DFT results

RPBE on rescaled PBEsol geometries run on CoAl (Pm-3m), free-standing 0.4 nm thick (110) film, 2 atomic layers, 300 K, current along [1-10] (remark: not checked against measurements; functionals differ widely on its moments) finished: width-normalized ballistic conductance = 7.39 G₀/nm, area-specific ballistic conductance G_bal/A = 1.41 ×10¹⁵ S/m², ballistic conductance per area normalized to the bulk value = 3.37, fraction of bulk conductivity at the same constant scattering time = 2.70, percentage of ballistic conductance carried by majority-spin electrons = 42 %
ωB97X-V run on transition state of the gas-phase ligand metathesis of MoF5 with Si2H6 yielding MoHF4 and SiH3SiH2F, doublet PES finished: breaking Mo–F bond length = 2.03 Å, bond order (Mayer) of the Mo–F bond undergoing cleavage = 0.43, breaking Si–H bond length = 1.76 Å, bond order (Mayer) of the Si–H bond undergoing cleavage = 0.38, r(Mo–H) for the bond being formed = 1.82 Å, Mayer bond order between the bond-forming Mo and H atoms = 0.57
ωB97M-V/SMD//B3LYP-D4 with 12 explicit outer waters and a learned potential's vibrations run on aqueous conversion of [Cu(CHO2)(H2O)3] (tetrahedral, singlet, ligand bound by 1 carboxyl O) to [Cu(CHO2)(H2O)2] (T-shaped, singlet, ligand bound by 1 carboxyl O), balanced by liquid water; ligand, in any protonation state: formate (remark: not checked against measurements; unsure by about 10 kJ/mol) finished: standard Gibbs energy difference (products − reactants) at 25 °C = 10.0 kJ/mol
LAK ΔSCF on r²SCAN geometries run on amorphous In-Ga-Zn oxide (In:Ga:Zn = 2:1:2), In atom (with a share of the trapped electrons; neighbours O at 2.10, 2.12, 2.12 and 2.64 Å; nearest metal In at 2.88 Å; 3.46 Å from the defect) at an O vacancy holding one H (charge -1; as H on metal; the missing O was bonded to 2 In, 1 Ga and 1 Zn; nearest metals Zn at 1.9 Å, In at 2.0 Å, In at 2.5 Å, Ga at 2.6 Å and Zn at 3.2 Å) (remark: not checked against measurements; a learned potential made the glass; metals trap two of the electrons, and in HSE06 such forms are almost never as stable as charge +1; without the cell's charged background, about 0.2 eV higher per unit of positive charge) finished: ΔBE(In 3d) relative to the In mean in the defect-free film = -0.34 eV
DD-r²SCAN run on β-Si3N4, Pd_Si center, total magnetic moment 3 μB for q = -1 and 2 μB for q = -2 (remark: the spin is unsure) finished: generalized coordinate change ΔQ, charge states -1/-2 = 2.17 amu^½ Å, maximum ionic displacement between the -1 and -2 charge states = 0.18 Å
HSE run on diamond cubic Si (Fd-3m), C on Si's site next to Zn on Si's site, charge -1, spin 1/2, about Cs symmetry, nucleus: Si with 4 Si at 2.36 to 2.38 Å, 3.9 Å from the atom with the most spin, mean of 2 alike finished: atomic spin population (Voronoi partitioning) = 0.033 electrons, local s-channel spin population (PAW-sphere projection) = 0.002 electrons, l = 1 component of the spin population in the atom's PAW sphere = 0.013 electrons, atomic d spin population ρ_d (PAW sphere) = 0.001 electrons
rev-vdW-DF2//r²SCAN+rVV10 run on α-cristobalite SiO2(101) with 4.9 Cl per nm², inhibitor layer of aniline (bound by aniline + Cl* → C6H6N* + HCl), 1.63 nm² cell (remark: r2SCAN+rVV10 missed its lab check on layers' densities and losses; this layer may not form) finished: coverage-dependent reaction energy per added molecule (0 to 0.6 molecules per nm²) = 0.10 eV, coverage-dependent reaction energy per added molecule (0.6 to 1.2 molecules per nm²) = 0.02 eV, coverage-dependent reaction energy per added molecule (1.2 to 1.8 molecules per nm²) = -0.06 eV, coverage-dependent reaction energy per added molecule (1.8 to 2.5 molecules per nm²) = -0.05 eV, coverage-dependent reaction energy per added molecule (2.5 to 3.1 molecules per nm²) = 0.11 eV, coverage-dependent reaction energy per added molecule (3.1 to 3.7 molecules per nm²) = -0.13 eV
r²SCAN+rVV10 run on otherwise H-covered 3C-SiC(001)-2×1, band of the Si-H stretch of SiH bonded to two C and Si (one mode per cell) at the reacting site before the step C2H2(g) → C2H2* (at the two atoms of one dimer (bare Si and bare Si)), cell area 1.5 nm² (remark: not checked against measurements) finished: out-of-plane IR intensity per cell = 7.3 km/mol
PBE0-D3(BJ) on r²SCAN+rVV10 geometries run on sp²-bonded amorphous BN, reaction B-N + HF → B-F + H-N of one molecule with one B-N bond, lowest obtained in a survey of bonds of the same type (remark: barely checked against measurements; the glass is a bond-switching model; probably about 0.2 eV too low, to judge by coupled cluster on molecules; the molecule may have easier ways to react) finished: transition state energy E_TS (referenced to the free gas and pristine glass) = -0.44 eV
GGA-PBEsol run on H at the Σ19 (116)[1-10] symmetric tilt grain boundary in bcc Mo, one solute atom per 0.61 nm² (remark: the same calculation in r2SCAN missed its lab check) finished: ΔE_seg for the lowest-energy segregation site, bulk Mo interstitial reference (negative = attractive) = -0.94 eV
r²SCAN ΔSCF on r²SCAN+rVV10 geometries run on 0.25 ML O(hcp)/Ru(0001)-(2×2), surface Ru atom (bonded to 9 Ru, and to Cl of the adsorbate; 1.2 Å below the adsorbate-free surface's top heavy atom; one of 2 alike) beside intact adsorbed MoO2Cl2, 0.99 nm⁻² coverage (remark: its lab check passed, but had no case like this; at best metastable, as a reacted form is lower) finished: BE(Ru 3d5/2) relative to the Fermi edge with single-line experimental calibration = 279.70 eV, Ru 3d5/2 binding energy shift relative to the substrate peak = -0.30 eV, initial-state term of ΔE_B(Ru 3d5/2) relative to the substrate line = -0.27 eV, final-state contribution to the Ru 3d5/2 core-level shift relative to the substrate peak = -0.03 eV
transition-state theory on r²SCAN+rVV10 run on amorphous Ta2O5 with 4.7 OH/nm², reaction O-H* + Ru(EtCp)2 → O-Ru(EtCp)* + EtCpH (Ru(EtCp)2 = bis(ethylcyclopentadienyl)ruthenium) at a full inhibitor layer of butanethiol (bound by BuSH + OH* → C4H9S* + H2O; 3.1 per nm²), less one molecule per cell,, 1.27 nm² periodic slab, gas held at 10 Pa (remark: not checked against measurements; no saddle was found; one patch of a glass that a learned potential made; the products lie above the transition state; the slab has a lower form; with estimated vibrations) finished: log10 of the probability of reaction per gas-surface collision at 250 °C = -9.4
PBE0-D3(BJ)//ωB97X-D3(BJ) run on gaseous Ir(OH)3, name: trihydroxoiridium (remark: not checked against measurements) finished: ionization energy without geometry relaxation = 8.80 eV, adiabatic ionization energy = 8.60 eV, E(neutral) − E(anion) with both at the neutral equilibrium geometry = 0.34 eV, AEA = 1.20 eV, vertical detachment energy (VDE) of the anion = 2.18 eV
r²SCAN run on polar o-ZrO2 with 18.8% of the cations replaced by Sb and 4.69% of the O sites left vacant as compensation, mechanically free, single Zr26Sb6O61 SQS, monodomain, long axis as 1, polarization as 3, sign of P taken from the fluorite reference (remark: not checked against measurements) finished: elastic stiffness C11 = 248 GPa, elastic stiffness C22 = 282 GPa, elastic stiffness C33 = 294 GPa, elastic stiffness C23 = 103 GPa, elastic stiffness C13 = 73 GPa, elastic stiffness C12 = 95 GPa
RPBE//rev-vdW-DF2 run on *CHCHCO + *O → *CCHCO + *OH on Co(0001) finished: activation energy E_a (reference: reactants adsorbed separately) = 1.26 eV
r²SCAN+rVV10 run on Ir(111), with a quarter layer of O in fcc hollows (2×2), S atom (bonded to H and C, and to Ir of the surface) of intact adsorbed MeSH, coverage 0.98 per nm² finished: r(S-H) = 1.35 Å, r(S-C) = 1.81 Å, S–Ir bond length to the surface = 2.32 Å, height along the surface normal, measured from the adsorbate-free slab's topmost heavy atom = 1.2 Å